Computed values

Formula	Space group	System	Functional	Remark	Result
SiMe3(OEt) adsorbed on dried amorphous SiO2, with strained, exposed Si and 1.4 free OH per nm²	-	intact molecule, surface coverage 0.69 nm^-2	RPBE-D3//r2SCAN+rVV10	the same calculation in r2SCAN+rVV10 missed its lab check; one small patch, and a learned potential made the glass; the surface is metastable, as it has a lower form	binding energy to the surface (negative if bound) -1.36 eV
O vacancy in amorphous Ga–Zn–O with a cation ratio Ga:Zn of 1:2	-	sample #6, 156 atoms	r2SCAN + transition-state theory	a learned potential made the glass; not checked against measurements	common logarithm of the defect's effective diffusion coefficient in cm² s⁻¹, 100 °C, E_F = E_C, trapping at charge 0 included -19.0; common logarithm of the defect's effective diffusion coefficient in cm² s⁻¹, 200 °C, E_F = E_C, trapping at charge 0 included -15.1; common logarithm of the defect's effective diffusion coefficient in cm² s⁻¹, 300 °C, E_F = E_C, trapping at charge 0 included -12.6; common logarithm of the defect's effective diffusion coefficient in cm² s⁻¹, 400 °C, E_F = E_C, trapping at charge 0 included -10.9
β-Si3N4	P63/m	vacancy of N next to interstitial H, charge -1, spin 1/2, on the N site with 3 Si at a mean 1.74 Å, about C1 symmetry, nucleus: N with 3 Si at 1.73 to 1.77 Å, 1.77 Å from the atom with the most spin	hybrid DFT (HSE06)	this charge is never the stable one	smallest-magnitude principal value of the ¹⁴N hyperfine tensor 33.4 MHz; ¹⁴N HFC principal value A_ii (second largest in magnitude) 33.8 MHz; largest-magnitude principal value of the ¹⁴N hyperfine tensor 41.2 MHz; core polarisation term of the ¹⁴N isotropic HFCC -1.66 MHz
gaseous InBr2I	-	name: dibromoiodoindium	binary-encounter-Bethe (BEB) theory on Hartree-Fock orbitals with an ωB97M-V threshold	not checked against measurements	total electron-impact ionization cross section at 70 eV 16.0 Å²; total electron-impact ionization cross section at 100 eV 15.0 Å²; total electron-impact ionization cross section at 200 eV 11.4 Å²; total electron-impact ionization cross section at 500 eV 6.57 Å²; total electron-impact ionization cross section at 1000 eV 3.96 Å²
a C dangling bond (backed by three Si) with B in place of the C near the interface of SiO2 on the polar faces of 4H-SiC	-	0.9 Å into the 4H-SiC from interface 2, the C face, (000-1), of 4H-SiC against SiO2	TASK	one site in one model; the same calculation in HSE06 missed its lab check	E_t − E_v (0/-1), 4H-SiC 2.00 eV
a free-standing (11-20) film of 10 cation layers cut from wurtzite (P63mc) AlN	-	with 3 HF taken up on each face per 27 Å² cell	r2SCAN on r2SCAN+rVV10 geometries	not checked against measurements	specific surface energy (mean of both faces, relative to the crystal and free HF at 0 K) -1.96 J/m^2; relative energy (bulk P63mc wurtzite plus free HF at 0 K set to zero) -326.0 meV per cation; ΔE_ads per HF vs. the bare slab (exothermic if negative) -2.499 eV
reaction CH3OH* → CH3* + OH* on Rh(111) precovered with 1.9 acac per nm²	-	1.57 nm² cell, acac: acetylacetonate	rev-vdW-DF2	this method missed its lab check on clean surfaces' barriers; the clean surface's cell may differ in width	coverage-induced shift of the transition-state energy from its clean-surface value, both relative to the gas phase -0.28 eV
the second transition state in the aqueous cleavage of the Si-O bond of Si(OSiH3)(OH)2-OH (a cluster model of SiO2) by HF with H3O⁺	-	3 further explicit waters, etchant at 1 mol/L, its parts already together, associative path; at this point: Si-O breaks	ωB97M-V/SMD//B3LYP-D4	-	Si-O Wiberg bond order (bond to the leaving group) 0.20; intrinsic atomic orbital (IAO) charge on the Si center 1.97 e; IAO charge q(O) of the leaving atom -0.75 e